Simulation summary

With DFT (r2SCAN), we obtain for Cu3Zn4 (#176) a width of hyperbolic range of 0.00 eV and a mean interband ε2 from 800 to 2500 nm of 23.
Calculations on LaMn2Ir3 (#191) with DFT (r2SCAN) yield a width of hyperbolic range of 0.00 eV and a mean interband ε2 from 800 to 2500 nm of 48.
With DFT (r2SCAN), we obtain for Ru3Rh5 (#25) a width of hyperbolic range of 0.00 eV and a mean interband ε2 from 800 to 2500 nm of 95.
Calculations on SrPt2Al2 (#139) with DFT (r2SCAN) yield a width of hyperbolic range of 0.00 eV and a mean interband ε2 from 800 to 2500 nm of 33.